MgAl3B8 (Pmmm), neutral B vacancy (site 3 of 3), 48-atom cell, from the pure elements; GGA-PBEsol; formation energy 2.96 eV